| formula | case | method | remark | NQCC C_Q for ¹⁷O [MHz] | electric-field-gradient (EFG) asymmetry η |
|---|---|---|---|---|---|
| amorphous InGaZnO4 (cooled at 3 K/ps) | O atom (bonded to 3 In; 3.09 Å from the defect) at an O vacancy holding one H (charge +1; as H on metal; the missing O was bonded to 1 In and 2 Ga; nearest metals Ga at 1.5 Å, Ga at 2.0 Å, In at 2.5 Å, In at 3.2 Å and Ga at 3.6 Å) | r²SCAN | such values missed their lab check; a learned potential made the glass; includes a lasting rearrangement of the glass | 4.14 | 0.24 |